Simulation summary

Boltzmann equation in r²SCAN+rVV10 gives 1T-PtSe2 (remark: relaxed again to a c axis 11% longer than its try's) a share of the lattice thermal conductivity that is tunnelling between modes at 300 K by the Boltzmann equation in r2SCAN of 0.27 % and a mean width of the phonons, as a share of their frequency, at 300 K by the Boltzmann equation in r2SCAN of 0.31 %.
r2SCAN predicts that Ti6O [P-31c] has a shear modulus of 30 GPa and a Young's modulus of 84 GPa.
HSEsol gives Al2SbAs [No. 115] a volume of 25.5 Å³/atom.
r2SCAN predicts that Fe3GaGe2 [No. 191] has a magnetic moment of 0.00 μB/atom.